Simulation summary

## MgPd6Zn5 (Cmmm), (010)-oriented surface, 6.1 Å film
HSE06 results
E_vac − EF: 4.37 eV

## BaPt2P (Fddd)
r2SCAN+D3(BJ) results
density of states within about 0.4 eV of the Fermi energy: 0.331 states/eV per atom